cubic PbTiO3 (Pm-3m), on the lattice of PbWO3 by HSE06 => calculated band gap 2.78 eV
monoclinic HfSeTe (C2/m) by HSE06 => calculated band gap 0.34 eV